DFT results

At the rev-vdW-DF2 level, AlH(CH3) on Al3Ti(110) with Al termination and an Br precoverage of 8.6 per nm² (1.4 nm² cell) (remark: the surface itself rearranges; the layer rearranges into a lower form than its reference; an adsorbed state may be short-lived; the layer has a lower arrangement that the search missed; may include a further rebuilding of the surface) shows a sum of net atomic Bader charges over the adsorbate of 0.89 e, a ΔWF on adsorption of -0.33 eV and a maximum harmonic vibrational wavenumber of the adsorbate of 3017 cm-1. According to rev-vdW-DF2, adsorbed WO on tetragonal WSi2(112) (Si termination, Si precoverage 16.9 nm⁻²) (1.24 nm² cell) (remark: the surface itself rearranges; the layer rearranges into a lower form than its reference) has a sum of net atomic Bader charges over the adsorbate of -0.82 e, a ΔWF on adsorption of 0.09 eV and a maximum harmonic vibrational wavenumber of the adsorbate of 607 cm-1. According to r2SCAN+rVV10, SiMe3(NHSiMe3) adsorbed on bare bixbyite Y2O3(111) (coverage 0.52 per nm², intact) has an adsorbate charge state from Bader charge analysis (net charge, electron gain negative) of -0.07 e and an adsorption-induced vacuum level shift of -0.47 eV. According to r2SCAN+rVV10, O2 adsorbed on GaAs(100)-(2×2), ending in As dimers with one H each (coverage 0.78 per nm², intact) (remark: a bond of the surface opens) has an adsorbate charge state from Bader charge analysis (net charge, electron gain negative) of -1.34 e, an adsorption-induced vacuum level shift of -0.05 eV and an absolute Hirshfeld spin moment of the adsorbate of 0.00 μ_B. According to rev-vdW-DF2, Hf(cyclo[CCHCHCHCH])CpCl2 adsorbed on Hf/N-terminated HfN(100) has a sum of net atomic Bader charges over the adsorbate of -1.47 e, a work function shift on adsorption at 1 adsorbate per 1.54 nm² of 0.45 eV and a maximum harmonic vibrational wavenumber of the adsorbate of 3175 cm-1. According to rev-vdW-DF2, RuCl2(CO) adsorbed on the Al/Ru-terminated RuAl(110) surface has a sum of net atomic Bader charges over the adsorbate of -1.86 e, a work function shift on adsorption at 1 adsorbate per 1.01 nm² of 0.33 eV and a maximum harmonic vibrational wavenumber of the adsorbate of 1467 cm-1. At the rev-vdW-DF2 level, adsorbed CH3CH2CH2C on Ir(100) shows a sum of net atomic Bader charges over the adsorbate of -0.31 e, a work function shift on adsorption at 1 adsorbate per 1.19 nm² of -0.54 eV and a maximum harmonic vibrational wavenumber of the adsorbate of 3009 cm-1. According to rev-vdW-DF2, H2 on (0001)-oriented ruthenium with a preadsorbed MeCp density of 2.5 × 10¹⁴ cm⁻² (1.59 nm² cell) (remark: an adsorbed state may be short-lived) has a sum of net atomic Bader charges over the adsorbate of -0.11 e, a ΔWF on adsorption of -0.05 eV and a maximum harmonic vibrational wavenumber of the adsorbate of 2013 cm-1. At the r2SCAN+rVV10 level, SiH3(NMe2) adsorbed on 4H-SiC(000-1), with one H on each top C atom (coverage 1.02 per nm², intact) shows an adsorbate charge state from Bader charge analysis (net charge, electron gain negative) of 0.00 e and an adsorption-induced vacuum level shift of -0.08 eV. At the rev-vdW-DF2 level, Cu(acac)2 adsorbed on Al-terminated θ-CuAl2(001) precovered with 1.6 CH3CH(CH2)CH3 per nm² (1.83 nm² cell, acac: acetylacetonate) (remark: the surface itself rearranges; a bond is so stretched that an adsorbate may be little more than its pieces; the layer rearranges into a lower form than its reference; an adsorbed state may be short-lived; it may split as it lands) shows a sum of net atomic Bader charges over the adsorbate of -3.64 e. At the rev-vdW-DF2 level, SiH2I2 adsorbed on Si-terminated Mo3Si(110) precovered with 3.7 PF3 per nm² (1.35 nm² cell) (remark: the layer rearranges into a higher form than its reference, and a lower one may exist) shows a sum of net atomic Bader charges over the adsorbate of -0.31 e, a ΔWF on adsorption of -0.27 eV and a maximum harmonic vibrational wavenumber of the adsorbate of 2079 cm-1. According to r2SCAN+rVV10, SiH3(NMe2) adsorbed on InP(100)-(2×2), ending in P dimers with one H each (coverage 0.72 per nm², intact) has an adsorbate charge state from Bader charge analysis (net charge, electron gain negative) of -0.02 e and an adsorption-induced vacuum level shift of -0.28 eV. According to rev-vdW-DF2, surface-bound SiHF2 on (210)-oriented HfSi (silicon termination, axial lengths b < c < a) has a sum of net atomic Bader charges over the adsorbate of -0.67 e, a work function shift on adsorption at 1 adsorbate per 1.07 nm² of 0.41 eV and a maximum harmonic vibrational wavenumber of the adsorbate of 2085 cm-1. According to rev-vdW-DF2, IrF6 adsorbed on Al/Ir-terminated IrAl(110) precovered with 3.9 C2H5 per nm² (1.02 nm² cell) has a sum of net atomic Bader charges over the adsorbate of -2.31 e, a ΔWF on adsorption of 1.24 eV and a maximum harmonic vibrational wavenumber of the adsorbate of 609 cm-1. At the r2SCAN+rVV10 level, Cl2/r-SnO2(110) (clean) (coverage 0.78 per nm², intact) (remark: at best metastable, as a reacted form is lower in r2SCAN+rVV10) shows an adsorbate charge state from Bader charge analysis (net charge, electron gain negative) of -0.07 e and an adsorption-induced vacuum level shift of -0.13 eV. According to r2SCAN+rVV10, EtSH adsorbed on bare WC(0001), ending in W (coverage 1.14 per nm², intact) (remark: at best metastable, as a reacted form is lower in r2SCAN+rVV10) has an adsorbate charge state from Bader charge analysis (net charge, electron gain negative) of -0.30 e and an adsorbate-induced work-function shift, Δφ of -1.42 eV. According to rev-vdW-DF2, adsorbed SiH3SiH2SiH2 on CoSi(100) (mixed Co/Si termination, 13.7 Si/nm² preadsorbed) (1.17 nm² cell) has a sum of net atomic Bader charges over the adsorbate of 0.03 e, a ΔWF on adsorption of -0.02 eV and a maximum harmonic vibrational wavenumber of the adsorbate of 2144 cm-1. According to rev-vdW-DF2, Si2Cl6 adsorbed on Ni/Si-terminated NiSi(111) precovered with 7.8 Ni per nm² (1.16 nm² cell) (remark: an adsorbed state may be short-lived) has a sum of net atomic Bader charges over the adsorbate of -0.17 e, a ΔWF on adsorption of -0.74 eV and a maximum harmonic vibrational wavenumber of the adsorbate of 561 cm-1. At the r2SCAN+rVV10 level, SiH2(NEt2)2 adsorbed on bare Pd(111) (coverage 0.61 per nm², intact) (remark: at best metastable, as a reacted form is lower in r2SCAN+rVV10) shows an adsorbate charge state from Bader charge analysis (net charge, electron gain negative) of 0.17 e and an adsorbate-induced work-function shift, Δφ of -0.75 eV. According to r2SCAN+rVV10, O3 adsorbate on a clean amorphous Al2O3 substrate (coverage 0.90 per nm², intact) (remark: one small patch, and a learned potential made the glass) has an adsorbate charge state from Bader charge analysis (net charge, electron gain negative) of -0.50 e, an adsorption-induced vacuum level shift of -0.22 eV and an absolute Hirshfeld spin moment of the adsorbate of 0.43 μ_B.